First-principles data

a-SiO2 (4.1 OH/nm²), band of the antisymmetric C-H stretch of CH3 bonded to N (the 2nd highest in wavenumber of 3 such; 2 modes per cell) at the reacting site before the step O-H* + (O)2Hf(NEtMe)2* → (O)3Hf(NEtMe)* + HNEtMe (earlier: Hf(NEtMe)4 binds at O-H and loses NEtMe as HNEtMe, then the grafted group loses NEtMe as HNEtMe to another O-H), 1.5 nm² supercell
functional: GGA-PBEsol
remark: one small patch, and a learned potential made the glass
mean bond length ⟨r⟩ of the stretching bonds: 1.108 Å